Computed values

Compound & Space group & Case & Theory & Remark & Result \\
\hline
gaseous SiH2(OH) & - & name: dihydrido(hydroxo)silicon & binary-encounter-Bethe (BEB) theory on Hartree-Fock orbitals with an ωB97M-V threshold & not checked against measurements & k$_{ion}$ (Maxwellian electrons, k$_{BT}$ = 2 eV) 2.9e-16 m³/s; k$_{ion}$ (Maxwellian electrons, k$_{BT}$ = 3 eV) 1.7e-15 m³/s; k$_{ion}$ (Maxwellian electrons, k$_{BT}$ = 5 eV) 9.2e-15 m³/s; k$_{ion}$ (Maxwellian electrons, k$_{BT}$ = 10 eV) 4.2e-14 m³/s \\
H at the Σ3 (112)[1-10] symmetric tilt grain boundary in fcc Cu & - & 1.6 solute atoms per nm² & PBEsol & the same calculation in r2SCAN missed its lab check & minimum segregation energy over all sites, relative to the most stable bulk Cu site (negative if bound) -0.06 eV \\
clean Mo(110) vs. a-Si$_{3}$N$_{4}$ bearing 4.3 NH$_{2}$/nm² and 4.3 NH/nm² & - & initial uptake of MoO2Br2 after the inhibitor aniline (100 Pa; a layer with a one-molecule gap in each cell wherever it stays), gas-phase precursor at a pressure of 10 Pa & transition-state theory on r²SCAN+rVV10 (no better than guessing on published processes) & this method missed its lab check on sticking probabilities; first steps on ideal surfaces, not a film's selectivity; one patch of a glass that a learned potential made; the slab has a lower form; this approach missed its lab check on selectivity; uptake on Mo(110) may be too high & log10 of the uptake rate ratio of Mo(110) to Si$_{3}$N$_{4}$ at 250 °C 0.0; log10 of the uptake rate ratio of Mo(110) to Si$_{3}$N$_{4}$ at 400 °C 0.0; log10 of the uptake rate ratio of Mo(110) to Si$_{3}$N$_{4}$ at 550 °C 0.2 \\
amorphous In-Ga-Zn oxide (In:Ga:Zn = 2:3:1) & - & O atom (bonded to 3 In and 1 Zn; 3.34 Å from the defect) at an O vacancy (charge +2; the missing O was bonded to 1 In and 2 Ga; nearest metals Ga at 2.2 Å, In at 2.3 Å, Ga at 2.4 Å, Ga at 3.4 Å and Zn at 3.5 Å) & HSE06 on r²SCAN geometries & such values missed their lab check; a learned potential made the glass & ¹⁷O NMR quadrupolar coupling parameter C_Q 1.62 MHz \\
an O vacancy with added 2 F near the interface of amorphous Al2O3 on amorphous InGaZnO4 & - & 1.5 Å into the amorphous InGaZnO4 from interface 1 & HSE06 & one site in one model & net magnetic moment (spin only) in charge state 0 0.00 μ_B \\
OH/H-terminated Si(100)-(2×1) (one of each per dimer, all OH on the same side of the dimer row) & - & Sn atom (in C6H19N3Sn; bonded to 3 N, and to Si of the surface) of reacted Sn(NMe2)4 (split into C6H19N3Sn (with H from the slab, on Si) and C2H6N (on Si)), θ = 0.85 nm⁻² & HSE06 ΔSCF on r²SCAN+rVV10 geometries & its lab check passed, but had no case like this; its calibration, in a metal, may not carry over; other products may be lower & BE(Sn 3d5/2) relative to E$_{vac}$ of the surface prior to adsorption (single-line experimental calibration) 491.22 eV \\
Ga-Zn-O in the amorphous phase (Ga:Zn at. ratio 1:1) & - & Zn atom (bonded to 4 O; 2.47 Å from the defect) at an O vacancy (charge +2; the missing O was bonded to 1 Ga and 3 Zn; nearest metals Zn at 2.0 Å, Zn at 2.3 Å, Zn at 2.5 Å, Ga at 3.2 Å and Ga at 3.2 Å) & HSE06 on r²SCAN geometries & such values missed their lab check; a learned potential made the glass; includes a lasting rearrangement of the glass & ⁶⁷Zn quadrupolar coupling constant C_Q 33.3 MHz \\
amorphous In-Ga-Zn oxide (In:Ga:Zn = 1:1:2) & - & O atom (of those within 4 Å) whose 1s level changes most at an O vacancy (charge 0) & r²SCAN with a full core hole & such values missed their lab check; a learned potential made the glass; some sites may ionize in a larger cell; some sites aren't minima in HSE06; some sites include a lasting rearrangement of the glass & shift of the intensity-weighted mean energy of the oxygen K-edge absorption from the same atom's defect-free value, averaged across 16 sites -0.01 eV; change in centroid energy of an atom's O K-edge absorption on introducing the defect, lowest of 16 sites -0.38 eV; defect-induced shift of the O K-edge XAS centroid for the same atom (highest of 16 sites) 0.67 eV; 1σ spread in the O K-edge centroid shift across 16 sites 0.23 eV \\
aqueous [SeO4]²⁻ & - & tetrahedral, singlet & B3LYP-D4/C-PCM with no outer waters & - & highest harmonic vibrational frequency 809 cm^-1 \\
In-Zn-O in the amorphous phase (In:Zn at. ratio 1:1) & - & H atom (neighbours Zn at 1.70 Å (which has 5 O), In at 2.07 Å (4 O), In at 2.43 Å (5 O); nearest O at 2.40 and 2.41 Å) with the most spin in its sphere at interstitial H (charge 0; as H on metal; nearest metals Zn at 1.7 Å, In at 2.1 Å, In at 2.4 Å, In at 3.0 Å and In at 3.3 Å) & LAK on r²SCAN geometries & a learned potential made the glass; the structure isn't a minimum in HSE06; this form is never the stable one in HSE06 & l = 0 component of the spin population in the atom's PAW augmentation sphere 0.152 electrons \\
surface reaction acac(ads) → CH$_{3}$CCHC(CH$_{3}$)O(ads) + O(ads) on Mo(110) & - & acac: acetylacetonate & harmonic transition-state theory on r²SCAN+rVV10//rev-vdW-DF2 & the same calculation in rev-vdW-DF2 missed its lab check on barriers & log10 of the rate constant of the forward reaction in s⁻¹ at 200 °C 10.5; log10 of the rate constant of the forward reaction in s⁻¹ at 300 °C 11.0; log10 of the rate constant of the forward reaction in s⁻¹ at 400 °C 11.3; log10 of the reverse rate constant in s⁻¹ at 300 °C, per site at unit coverages -5.9 \\
free-standing ZrO$_{2}$ slab (parent phase: polar orthorhombic Pca21, orientation: (111), cation layers: 5) & - & [001] polar axis, 1×2 in-plane cell, 3 OH⁻ per 92 Å² cell bound to the positive side, each balanced by one H⁺ bound to the negative side & r²SCAN on r²SCAN+rVV10 geometries & not checked against measurements & bulk energy difference ΔE, parent phase minus monoclinic (P21/c) phase 50.0 meV per cation \\
the reaction Hf(CH3NCH2)(N(CH3)2)* → Hf(N(CH3)2)* + CH3NCH2* on Si-terminated HfSi(210) (axes b < c < a) & - & - & rev-vdW-DF2 & - & TS Hf···N distance (bond cleavage) 3.72 Å; modulus of the imaginary harmonic frequency of the transition structure on a rigid slab 94 cm^-1; Bader charge on the adsorbate in the transition state (net) -0.59 e; zero-point energy correction to the forward activation energy -0.01 eV \\
Mo in place of one Ni atom 0.7 Å below the Ni-terminated δ-Ni2Si(100) surface & - & axes b < a < c & r²SCAN+rVV10 on rescaled rev-vdW-DF2 geometries & the same calculation in rev-vdW-DF2 missed its lab check on pure metals; the clean slab may be magnetic & formation energy of substitutional Mo on the Ni site, referenced to solid Mo and ferromagnetic solid Ni 1.92 eV \\
reconstruction of the F-bearing fluorinated (10-10) face of hexagonal wurtzite ZnO, after HF adsorption (3.0 molecules nm⁻²) & - & removal of one surface atom as ZnF2(g), periodic surface cell, 1.34 nm² in area & r²SCAN+rVV10 & not checked against measurements; a rebuilt layer, which a real surface needn't reach; an upper bound & energy of removal at the most favourable site found, using surface ligands where any are needed 3.54 eV \\
beta-CSi & - & Ti$_\text{i}$ migration, path: the lowest for long-range travel, charge +4 & PBEsol & not checked against measurements & migration barrier 3.40 eV; migration volume (positive if pressure raises the barrier) 0.5 Å³; strain derivative of the migration barrier for biaxial strain in the (001) plane (tensile positive) -9 meV/%; (∂E$_{m}$/∂ε)_min over orientations, uniaxial stress along [110], tension positive -82 meV/%; (∂E$_{m}$/∂ε)_max over orientations, uniaxial stress along [110], tension positive 72 meV/% \\
W(CO)$_{6}$ on unpassivated C54-TiSi$_{2}$(001) & - & coverage 0.64 per nm², reacted: split into WC6O5 (on Si and Ti) and O (on Si and Ti), 1 C-O bond opened & r²SCAN+rVV10 & not checked against measurements; the thin slab distorts; the surface is metastable, as it has a lower form; other products may be lower & reactive chemisorption energy, gas-phase reference (negative = exothermic) -4.35 eV \\
bixbyite In2O3 & Ia-3 & interstitial O, charge +1, spin 1/2, about C1 symmetry, nucleus: In with 6 O at 2.08 to 2.21 Å, 3.15 Å from the atom with the most spin & DD-PBE0 on HSE06 geometries & - & ¹¹⁵In nuclear quadrupole coupling constant 165 MHz; Voronoi spin population of the atom -0.001 electrons \\
an interstitial H2 molecule in amorphous In-Zn oxide (In:Zn = 1:2) & - & Fermi level at the conduction band minimum, against H2 gas & HISS & a learned potential made the glass; not checked against measurements & standard deviation in the energy of formation of non-dissociated H$_{2}$ across sites adjoining voids (net charge 0) 0.15 eV \\
Ru & P63/mmc & solute Cu on the (0001) surface, unreconstructed, with the B step (close-packed, with a triangular microfacet), on the vicinal (01-19) surface with terraces 10.5 Å wide on average, between A and B steps in turn, one Cu per 8.1 Å of step, with Cu as an adatom on the terrace, in an fcc hollow & PBEsol & not checked against measurements; on a coarse k-mesh & relative energy ΔE with respect to the preferred terrace adatom site 0.02 eV \\
ZnInGaO4 & R3m & Ta on Zn's site, ordered model, charge +3 & PBEsol & its small supercell probably lowers the symmetry & smallest eigenvalue of the on-site force-constant matrix of Ta 36.7 eV/Å²; on-site IFC of Ta (intermediate axis) 46.0 eV/Å²; on-site force constant of Ta along the stiffest direction 46.1 eV/Å² \\
the gas-phase ion-pair formation e⁻ + SnCl2(NH2) → SnCl2⁺ + NH2⁻ + e⁻ & - & - & PBE0-D3(BJ)//ωB97X-D3(BJ) & not checked against measurements & E$_{th}$ (thermochemical, 0 K) 10.58 eV \\
fluorinated β-Ga$_{2}$O$_{3}$(010) with 11.6×10¹⁴ F/cm² & - & ligand transfer F* + SiHCl(CH3)2 → H* + SiFCl(CH3)2, which hands H to a top Ga atom (originally bonded to 3 F and 2 O), periodic surface cell, 1.37 nm² in area & ωB97M-V//r²SCAN+rVV10 & not checked against measurements; the surface is metastable, as it has a lower form & pre-reaction adsorption energy, negative for a bound state -0.95 eV; ΔE$_{rxn}$ (separated reactants → separated products) -0.51 eV; final-state energy before desorption, relative to the separated reactants -1.49 eV; E$_{des}$(product) 0.98 eV \\
reaction CHCHCHC* → CHCHCH* + C* on tetragonal MoSi2(112) & - & - & non-spin-polarized r²SCAN+rVV10//rev-vdW-DF2 in VASP & the same calculation in rev-vdW-DF2 missed its lab check; these minima needn't be the lowest & forward barrier height from the neighboring reactant-side minimum to the saddle point 1.632 eV; reverse barrier height measured from the first local minimum past the saddle point 0.764 eV \\
O on B's site beside Cl on N's site in free-standing monolayer h-BN & - & - & dielectric-dependent range-separated hybrid r²SCAN & - & q at E$_{F}$ = E$_{VBM}$ + E$_{g}$/2 0.00 e; highest stable charge state 1 e; most negative stable charge state -1 e \\
the gas-phase dissociative ionization e⁻ + Si(SiCl3)Cl → Si(SiCl3)⁺ (rearranged) + Cl + 2 e⁻ & - & - & CCSD(T)//ωB97X-D3(BJ) & not checked against measurements & E$_{th}$ (thermochemical, 0 K) 11.61 eV \\
HfO2 & Pca21 & Al on Hf's site, charge +1, spin 1, about C1 symmetry & r²SCAN on HSE06 geometries & a lower, rearranged state exists; the electron may be partly the host's own & sum of Al atomic spin populations -0.01 electrons; sum of Hf atomic spin populations -0.05 electrons; sum of O atomic spin populations 2.07 electrons \\
gas-phase reaction Cu(dmp) → Cu + dmp & - & dmp: 3-dimethylaminopropyl & a collision-limit estimate on r²SCAN-D4//PBE0-D3(BJ) & not checked against measurements & log10 of the upper limit to the high-pressure-limit rate constant (s⁻¹) at 200 °C -10.0; log10 of the upper limit to the high-pressure-limit rate constant (s⁻¹) at 300 °C -5.2; log10 of the upper limit to the high-pressure-limit rate constant (s⁻¹) at 400 °C -1.9 \\
the gas-phase ion-pair formation e⁻ + Si(OH)3(OMe) → Si(OH)2(OMe)⁺ + OH⁻ + e⁻ & - & - & B2GP-PLYP-D3(BJ)//ωB97X-D3(BJ) & not checked against measurements & E$_{th}$ (thermochemical, 0 K) 10.50 eV \\
SiHN(CH$_{3}$)$_{2}$* → SiN(CH$_{3}$)$_{2}$* + H* reaction on TaSi$_{2}$(10-12) & - & - & non-spin-polarized r²SCAN+rVV10//rev-vdW-DF2 in VASP & the same calculation in rev-vdW-DF2 missed its lab check; these minima needn't be the lowest & forward barrier height from the neighboring reactant-side minimum to the saddle point 0.015 eV; reverse barrier height measured from the first local minimum past the saddle point 0.097 eV \\
freestanding rutile-type SnO$_{2}$ (P42/mnm) nanosheet with (110) faces and a thickness of 4 cation layers & - & clean surface & r²SCAN+rVV10 & not checked against measurements & surface stress along the 3.20 Å cell edge (tensile positive) 3.10 N/m; transverse surface stress (90° to the 3.20 Å cell axis, tensile > 0) -0.79 N/m; shear surface stress along the 3.20 Å cell edge (absolute value) 0.00 N/m \\
Pt & Fm-3m & free-standing 0.74 nm diameter [110] nanowire, 8 atoms per repeat & r²SCAN on rescaled PBEsol geometries & functionals differ widely on its moments; another spin state competes & electronic density of states at the Fermi energy, N(E$_{F}$) 1.55 states/(eV atom) \\